[HSE06] (100) ordered ZnS0.25Te0.75 surface (I-42m), film 11.8 angstroms in thickness: electron affinity = 3.41 eV
[TASK] (11-20) LuLiSTe surface (P3m1), film 10.2 angstroms in thickness: electron affinity = 2.15 eV
[PBEsol] (100) CsAsF4 surface (C2), film 11.4 angstroms in thickness: electron affinity = 2.17 eV
[HISS+SOC] ScNbO4 (C2/m), (110) surface, 3.7 Å film: electron affinity = 2.25 eV
[r2SCAN] (11-20) SnCa2Te3 surface (P-3m1), film 13.4 angstroms in thickness: electron affinity = 3.01 eV
[r2SCAN] (110) CrNaRb2F6 surface (Fm-3m), film 8.9 angstroms in thickness: electron affinity = 2.45 eV
[HISS] Bi2SSe2 (Pnma), (001) surface, 11.5 Å film: electron affinity = 4.18 eV
[HSE06] (100) ordered AlP0.25As0.5Sb0.25 surface (I-42m), film 11.5 angstroms in thickness: electron affinity = 4.47 eV
[LDA] (101) CuScOS surface (P4/nmm), film 6.6 angstroms in thickness: electron affinity = 3.50 eV
[r2SCAN] (010) InSc2N3 surface (C2/c), film 9.6 angstroms in thickness: electron affinity = 3.57 eV
[HSEsol] (110) PbClBr surface (Pnma), film 3.9 angstroms in thickness: electron affinity = 3.52 eV
[HSE06] (001) CdRb2O2 surface (Pbcn), film 9.4 angstroms in thickness: electron affinity = 1.57 eV
[r2SCAN] (010) Ga6P5Sb surface (Cm), film 11.7 angstroms in thickness: electron affinity = 4.26 eV
[HSE06] (100) ordered GaP0.8As0.2 surface (I-4m2), film 3.9 angstroms in thickness: electron affinity = 3.39 eV
[r2SCAN] ordered Hf0.6Zr0.4Se2, Hf_{Zr}× defect in a sheet, supercell size: 30 atoms: electron affinity = 5.04 eV
[r2SCAN+rVV10] SnPbSe2, Pb_{Sn}× defect in a sheet, supercell size: 36 atoms (remark: doubtful): electron affinity = 5.09 eV
[HSE06] Sb4Se3Te3, Si substituting for Sb (site 2 of 4) in a sheet, 1 in 8 (remark: doubtful): electron affinity = 4.87 eV
[PBEsol] InAl2Sb3 (Cc), (010) surface, 20.0 Å film: electron affinity = 4.09 eV
[HSE06] (110) AlNaF4 surface (Cmcm), film 3.5 angstroms in thickness: electron affinity = 1.68 eV
[r2SCAN+rVV10] (110) Zr2Sc2O7 surface (C2/m), film 10.6 angstroms in thickness: electron affinity = 2.64 eV
[sX-LDA] AlLiP2S6, Se_{P} defect in a sheet, 1 in every 8 substituted (remark: doubtful): electron affinity = 4.87 eV
[TASK] CdCa2I6 (C2/m), two-dimensional structure, 1L: electron affinity = 3.08 eV
[HISS] (100) TiCaN2 surface (Pmmn), film 3.6 angstroms in thickness: electron affinity = 1.29 eV
[r2SCAN] HgI2, sheet: electron affinity = 4.39 eV